Simulation summary

formula	symmetry	system	functional	remark	result
AlCu	P4/mmm, #123	neutral missing Cu atom (v_Cu), biaxial ε∥ = +1.5% on (001), 32 atoms/cell	WC	-	DOS near EF (about ±0.4 eV) 0.300 states/eV per atom
Ga2CS	Cm, #8	at a (10-10) biaxial strain of +3.6%, indices referred to the ordered structure's axes	PBEsol	-	unit-cell parameter a 5.966 Å; unit cell dimension b 3.625 Å; cell parameter along the c axis 6.355 Å
WAlN2	P3m1	(11-20) surface, 9.0 Å film	vdW-DF-C09	doubtful: it includes the strain energy of another functional's geometry	surface energy per unit area 1.77 J/m²
Ge5C3	P-43m	-	revPBE	-	bulk elastic modulus 116 GPa
fluorite-type cobalt disilicide	Fm-3m, #225	-	optB86b-vdW	-	DOS near EF (about ±0.2 eV) 0.353 states/eV per atom; Fermi-surface average of vF 7.340 10⁵ m/s
AlCl3	C2/m	sheet, 2 layers	PBE0@PBE	-	ionisation energy 9.22 eV
TiTaNbC3	P3m1	P substituting for C (next to 3 Ta and 3 Ti), 16.7% P	PBEsol	-	unit-cell parameter a 3.150 Å; cell parameter along the c axis 7.998 Å; average bond length at the dopant site (6 nearest neighbors) 2.560 Å; change in average atomic volume 7.553 %
Ba6SiGeI4(010) slab	Fdd2, #43	film 3.6 angstroms in thickness	PBE	-	EA 2.08 eV
Sr4PdPb(100) slab	Pmn2_1, #31	film 5.3 angstroms in thickness	r2SCAN	-	calculated electronic band gap 0.00 eV
Au3In	Pmmn	-	revPBE	-	DOS near EF (about ±0.2 eV) 0.310 states/eV per atom
Mg2Zn3Te5(010) slab	R3m, #160	film 6.6 angstroms in thickness	r2SCAN+D4	-	EA 3.29 eV
SnSb2Te4	-	Bi on the Sn site (Bi_Sn) in a sheet, in-plane biaxial strain ε = +1%, substitution fraction 1/4	PBE+D3(BJ)	doubtful: it includes the strain energy of another functional's geometry	substitution energy E_sub 0.80 eV
RuNi2Si6	I4/mmm	-	PBEsol	-	DOS near EF (about ±0.2 eV) 0.304 states/eV per atom
Li4PdCdIn2	R3m, #160	neutral Cd-on-Li antisite defect (Cd_Li) (site 2 of 4), vs. pure elements, 32 atoms/cell	LAK	doubtful: it includes the strain energy of another functional's geometry	formation enthalpy 0.33 eV
Cd2AsCl	P3m1	(11-20) surface, 8.9 Å film	PBEsol+D3(BJ)	-	ionisation energy 5.10 eV
4H-tin disulfide	-	two-dimensional structure, 3 monolayers	optB86b-vdW	-	cleavage energy Ecl 0.33 J/m²